Si (001)–ErSi interface, with interfacial Pt
functional: r²SCAN with HSE06 band edges
remark: this method failed its lab check; 4f levels left out
n-type Schottky barrier: 0.53 eV
p-type Schottky barrier: 0.59 eV

amorphous ZrO2 covered by largely disordered NiTi
functional: r²SCAN with HSE06 band edges
remark: a learned potential made the glass; doubtful
p-type Schottky barrier: 4.117 eV

amorphous Hf0.5Si0.5O1.22N0.52 in contact with GaN
functional: dielectric-dependent PBE0
remark: a learned potential made the glass
calculated Eg of the dielectric: 5.486 eV

Sn (100)/quartz-structured SiO2 (0001) stack
functional: r²SCAN+rVV10 with HSE06 band edges
n-type Schottky barrier: 2.01 eV

amorphous Ti0.6Zn0.4O1.6 in contact with GaN
functional: r²SCAN with hybrid band edges
remark: a learned potential made the glass; this method failed a lab check: barrier for electrons
electron injection barrier: 0.916 eV

GaSe on MoSi2N4
functional: HSE06 with r²SCAN's spin-orbit shift
calculated Eg(MoSi2N4): 2.396 eV
calculated Eg(GaSe): 2.983 eV

K2Te (111) with a Ta2C (01-11) overlayer
functional: r²SCAN+rVV10
shortest interatomic distance across the interface: 2.97 Å
interfacial dipole: 3.12 eV

Mo (111) contact to GaSe monolayer
functional: r²SCAN+rVV10 with HSE06 band edges
remark: this method failed a lab check: a barrier's change between two contacts, against spectra
n-type Schottky barrier: 0.985 eV
p-type Schottky barrier: 2.003 eV

amorphous Al2O3 covered by AlMo
functional: r2SCAN
remark: a learned potential made the glass; this method failed a lab check: effective work function on HfO₂
eWF: 3.711 eV

YScO3 (001) with a TaC (100) overlayer
functional: r²SCAN+rVV10
shortest interatomic distance across the interface: 2.03 Å
interfacial dipole: 0.66 eV

CdTe (110) with a BaO (100) overlayer
functional: r²SCAN+rVV10
work of separation: 0.47 J/m²
shortest interatomic distance across the interface: 2.18 Å
interfacial dipole: -2.07 eV

Rh (111)/SrF2 (111) stack
functional: r²SCAN+rVV10
film–substrate separation: 2.38 Å

Ga2AsSb (001)–Sb interface
functional: r2SCAN
interfacial energy: 0.46 J/m²

P (010) with a CaO (100) overlayer
functional: r²SCAN+rVV10
work of separation: 0.44 J/m²
shortest interatomic distance across the interface: 3.23 Å
interfacial dipole: -0.57 eV

As (0001) with an Au (111) overlayer
functional: r²SCAN+rVV10
work of separation: 1.00 J/m²
shortest interatomic distance across the interface: 2.58 Å
contact potential: 0.85 eV

Er3Si5 on Si(001), with segregated Hf
functional: r2SCAN
interfacial energy: 0.66 J/m²